First-principles data

With r²SCAN ΔSCF on r²SCAN+rVV10 geometries, we obtain for an Al atom (bonded to 3 C, and to N of the surface) of intact adsorbed AlEt3 on TiN(111), with a full layer of NH in the places of the next N (coverage 1.08 per nm²) (remark: not checked against measurements; an idealized termination) an initial-state part of the Al 2p3/2 shift (relative to Al bonded to 3 C in gaseous AlEt3, after adding the adsorbate-free surface's work function) of -2.07 eV.